Calculated properties

Within r²SCAN+rVV10, Cmcm BaPdS2(010) on Pnma Ca3AsN(110) is found to have an ideal work of separation of 0.923 J m⁻², a shortest film–substrate distance of 2.71 Å and an interface dipole barrier of 0.456 eV.
an AlP(110)/BaMg2P2(0001) stack was studied in r²SCAN+rVV10, where its ideal work of separation equals 0.968 J m⁻², its shortest film–substrate distance equals 2.43 Å and its interface dipole barrier equals 1.75 eV.
P4/mmm TiAl(101) on I4/mcm KInTe2(100) was studied in r²SCAN+rVV10 (remark: this method failed a lab check: work of separation), where its ideal work of separation equals 1.25 J m⁻².
Within r²SCAN+rVV10, Pm-3m ScPd3(100) on P42/mnm RuO2(110) is found to have an ideal work of separation of 3.20 J m⁻², a shortest film–substrate distance of 2.04 Å and a CPD of -1.34 eV.
Within r²SCAN+rVV10, an In(101)/YPd3(100) stack, lattice match 2 is found to have an ideal work of separation of 2.97 J m⁻², a shortest film–substrate distance of 2.65 Å and a CPD of -0.886 eV.
Within r²SCAN+rVV10, F-43m ZnTe(100) on Fm-3m SrS(100) is found to have an ideal work of separation of 0.692 J m⁻², a shortest film–substrate distance of 2.37 Å and an interface dipole barrier of 1.62 eV.
Within r²SCAN+rVV10, P21/c Ag2SiS3(001) on Fm-3m CdO(100) is found to have an ideal work of separation of 0.642 J m⁻², a shortest film–substrate distance of 2.31 Å and an interface dipole barrier of 0.310 eV.
Within r²SCAN+rVV10, a LaGa2(10-12)/Y3Al5O12(100) stack (remark: this method failed a lab check: work of separation) is found to have an ideal work of separation of 1.62 J m⁻².
Within r²SCAN+rVV10, a TaN(11-20) [P-6m2]/ZnGeO3(0001) stack (remark: this method failed a lab check: work of separation) is found to have an ideal work of separation of 1.85 J m⁻².
Within r²SCAN+rVV10, a HoAs(100)/bcc W(100) stack, lattice match 3 is found to have an ideal work of separation of 2.76 J m⁻², a shortest film–substrate distance of 2.57 Å and a CPD of -0.281 eV.
Within r²SCAN+rVV10, a NiSi(001)/Mg3P2(110) stack (remark: this method failed a lab check: work of separation) is found to have an ideal work of separation of 1.64 J m⁻².
TiN(001) in contact with rutile-type SiO2(100) was studied in r²SCAN+rVV10 (remark: this method failed a lab check: a work of adhesion's change between two substrates), where its ideal work of separation equals 0.420 J m⁻², its Wad (capped at 2γ_metal) equals 0.420 J m⁻² and its Young contact angle θY equals 140 deg.
Within r²SCAN+rVV10, a MgTiO3(0001)/Ba3P2O8(0001) stack, lattice match 2 is found to have an ideal work of separation of 1.40 J m⁻², a shortest film–substrate distance of 1.98 Å and an interface dipole barrier of -0.0337 eV.
Within r²SCAN+rVV10, a hexagonal Co(0001)/NbGa3(101) stack is found to have an ideal work of separation of 3.51 J m⁻², a shortest film–substrate distance of 2.28 Å and a CPD of 0.435 eV.
Within r²SCAN+rVV10, a MoSe2(0001)/Bi2O2Se(112) stack is found to have an ideal work of separation of 0.397 J m⁻², a shortest film–substrate distance of 3.37 Å and an interface dipole barrier of 0.100 eV.
P42/mnm MgF2(101) on R-3m CdCN2(01-12) was studied in r²SCAN+rVV10, where its ideal work of separation equals 0.527 J m⁻², its shortest film–substrate distance equals 2.23 Å and its interface dipole barrier equals 0.738 eV.
a LaH2(111)/AlGaN2(010) [wurtzite (10-10)] stack was studied in r²SCAN+rVV10 (remark: this method failed a lab check: work of separation), where its ideal work of separation equals 1.81 J m⁻².
Within r²SCAN+rVV10, a Pt(111)/NdGa2(0001) stack, lattice match 2 is found to have an ideal work of separation of 4.25 J m⁻², a shortest film–substrate distance of 2.71 Å and a CPD of 2.22 eV.
Within r²SCAN+rVV10, a hexagonal MoTe2(0001)/SrS(100) stack is found to have an ideal work of separation of 0.352 J m⁻², a shortest film–substrate distance of 3.75 Å and an interface dipole barrier of 0.192 eV.
a NdGaO3(001)/Ge(110) stack was studied in r²SCAN+rVV10, where its ideal work of separation equals 1.56 J m⁻², its shortest film–substrate distance equals 1.95 Å and its interface dipole barrier equals -2.01 eV.
a cubic ZrO2(110)/CaWO4(001) stack was studied in r²SCAN+rVV10, where its ideal work of separation equals 0.744 J m⁻², its shortest film–substrate distance equals 2.27 Å and its interface dipole barrier equals -0.0773 eV.
Within r²SCAN+rVV10, a Ti4O5(100)/Cu(111) stack, lattice match 4 is found to have an ideal work of separation of 2.14 J m⁻², a shortest film–substrate distance of 2.14 Å and a CPD of -2.40 eV.
Within r²SCAN+rVV10, an Au(111)/MgPSe3(0001) stack (remark: this method failed a lab check: work of separation) is found to have an ideal work of separation of 0.472 J m⁻².
a TiSi(210)/Au(111) stack, lattice match 3 was studied in r²SCAN+rVV10, where its ideal work of separation equals 2.40 J m⁻², its shortest film–substrate distance equals 2.37 Å and its CPD equals -0.758 eV.